formula  symmetry  system  method  lattice constant a [Å]  lattice constant b [Å]  lattice constant c [Å]  density [g/cm³]  mean distance to the nearest neighbour [Å]  shortest distance from Al to its first shell of neighbours [Å]
In2GaAlN4 (indium gallium aluminum nitride)  Cm, No. 8  uniaxial strain ∥ [100]: +1.5%  DFT (PBEsol)  11.30  3.320  5.727  6.012  1.970  1.874